First-principles data

formula	space group	theory	calculated energy gap [eV]
Cu2BaSiSeS3	P1	r2SCAN	1.9